| formula | system | functional | remark | result |
|---|---|---|---|---|
| gas-phase protolysis of Rh(hfac)(CO)2 by H2O2 to Rh(OOH)(CO)2 + H(hfac) | Hhfac: hexafluoroacetylacetone (enol), hfac: hexafluoroacetylacetonate | PW6B95-D3(BJ)//ωB97X-D3(BJ) | the same calculation in ωB97M-V missed its lab check on transition metals' reaction enthalpies | enthalpy of reaction at 298 K 98.6 kJ mol⁻¹ |
| monoclinic HfO2 | C_O–W_Hf, charge -2, spin 1, on the O site with 4 Hf at a mean 2.20 Å, about C1 symmetry, nucleus: W with 1 C at 2.04 Å and 6 O at 2.07 to 2.23 Å, part of the defect and with the most spin | PBEsol on HSE06 geometries | - | spin-up minus spin-down electron count in the atom's Voronoi cell 1.194 electrons |
| α-cristobalite SiO2(101) with a single-silanol density of 4.9 nm⁻² | band of the antisymmetric Si-O stretch of O bonded to two Si (one mode per cell) at the reacting site after the step Si-O-H* + HfCl4 → Si-O-HfCl3* + HCl (earlier: SiCl4 binds at O-H and loses Cl as HCl, then H2O replaces the grafted group's Cl with OH, releasing HCl (three times)), lateral cell size 1.6 nm² | PBEsol | such values missed their lab check in r2SCAN+rVV10; the product may have lower forms | harmonic vibrational wavenumber ν̃ 1168 cm^-1 |
| Si(111) with CH3 chemisorbed on all top-layer Si atoms, one per atom | surface Si atom (bonded to C and 2 Si, and to O of the adsorbate; 1.6 Å below the adsorbate-free surface's top heavy atom) beside reacted RuO4 (split into HORu (with H from the slab, on C) and 3 × O (on Si)), at a coverage of 0.87/nm² | r2SCAN+rVV10 | other products may be lower | Si-C bond distance 1.88 Å; smallest bond length d(Si–Si) 2.32 Å; longest Si–Si bond 2.34 Å; Si(surface)-O(adsorbate) bond distance 1.70 Å |
| gaseous Pt(OH)F5 | - | r2SCAN-D4//ωB97X-D3(BJ) | the singlet is spin-contaminated, so the true gap may be twice this; strong spin-orbit coupling is left out | E(singlet) − E(triplet) 12.5 kJ mol⁻¹ |
| 2-atom rhenium cluster on the (111) surface of copper | most favorable adsorption geometry found, cluster unreacted with the surface | r2SCAN+rVV10 | this method missed its lab check | energy gain per atom on clustering of isolated adatoms (positive if clustering is favourable) 1.21 eV; E_(N−1) + E1 − EN (adsorbed clusters and isolated adatom) 2.42 eV; E/atom above the bulk metal 3.62 eV; per-atom atomization energy of the supported cluster, to free atoms and the bare surface 4.34 eV |
| gas-phase dissociation Mo(allyl)(CO)2 → Mo(allyl)(CO) + CO | - | CCSD(T)//ωB97X-D3(BJ) | not checked against measurements; some of this molecule's thresholds have a large triples correction; a ground state's spin is unsure | bond dissociation energy (BDE) at 0 K 1.70 eV |
| gaseous GaMeEt | name: ethyl(methyl)gallium | G0W0@ωB97X-D3(BJ)//ωB97X-D3(BJ) | not checked against measurements | negative of the energy of occupied level 7 relative to vacuum, counted from the highest, degenerate levels grouped 13.4 eV; negative of the energy of occupied level 8 relative to vacuum, counted from the highest, degenerate levels grouped 13.9 eV; negative of the energy of occupied level 9 relative to vacuum, counted from the highest, degenerate levels grouped 14.6 eV; negative of the energy of occupied level 10 relative to vacuum, counted from the highest, degenerate levels grouped 15.2 eV; negative of the energy of occupied level 11 relative to vacuum, counted from the highest, degenerate levels grouped 20.0 eV; negative of the energy of occupied level 12 relative to vacuum, counted from the highest, degenerate levels grouped 21.9 eV |